DFT results

compound	system	theory	remark	average inclination of the tails to the substrate normal [°]
bare rutile TiO2(110)	ordered monolayer of the amine C12H27N (R-NH2 → RNH2*, R = dodecyl), Γ = 5.23 molecules nm⁻², 2/cell	rev-vdW-DF2	this kind of calculation missed its lab check; sensitive to the slab's thickness; such tilts were far too large; not every molecule is bonded to the surface	24.5
bare Mo(110)	ordered monolayer of the sulfonic acid C6H6O3S (R-SO3H → RSO3* + ½ H2, R = phenyl), 4.77 molecules per nm², 2 per cell	rev-vdW-DF2	this kind of calculation missed its lab check; such tilts were far too large	4
unmodified RuO2 (110) surface	ordered monolayer of the thiol C8H18S (R-SH → RS* + H*, R = octyl, H* on a surface anion), Γ = 5.1 molecules nm⁻², 2/cell	rev-vdW-DF2	this kind of calculation missed its lab check; r2SCAN+rVV10's magnetism here may be an artefact; such tilts were far too large; a packing that reacted further is lower, so the layer may not last; without spin, though the layer may be magnetic	3
unmodified NiAl (110) surface	ordered monolayer of the carboxylic acid C11H5F17O2 (R-COOH → RCOO* + ½ H2, R = 1H,1H,2H,2H-perfluorodecyl), Γ = 3.46 molecules nm⁻², 2/cell	rev-vdW-DF2	this kind of calculation missed its lab check; such tilts were far too large	31
bare Cu(100)	ordered monolayer of the alcohol C4H10O (R-OH → RO* + ½ H2, R = butyl), 5.26 molecules per nm², 2 per cell	rev-vdW-DF2	this kind of calculation missed its lab check; such tilts were far too large	40
unmodified AlN (10-10) surface	ordered monolayer of the carboxylic acid C12H24O3 (R-COOH → RCOO* + H*, R = 11-hydroxyundecyl, H* on a surface anion), Γ = 2.59 molecules nm⁻², 2/cell	rev-vdW-DF2	this kind of calculation missed its lab check; such tilts were far too large	64.5
unmodified GaN (10-10) surface	ordered monolayer of the phosphonic acid C6H2F5O3P (R-PO(OH)2 → RPO3H* + H*, R = pentafluorophenyl, H* on a surface anion), Γ = 4.06 molecules nm⁻², 2/cell	rev-vdW-DF2	this kind of calculation missed its lab check; such tilts were far too large; protons moved, so the layer isn't quite the equation's product	22.5
Ge(111) with every atop Ge site capped by one H atom	ordered monolayer of the alkene C12H7F17 (Ge-H* + R-CH=CH2 → Ge-CH2CH2R*, R = 1H,1H,2H,2H-perfluorodecyl), Γ = 2.89 molecules nm⁻², 2/cell	rev-vdW-DF2	this kind of calculation missed its lab check; such tilts were far too large	43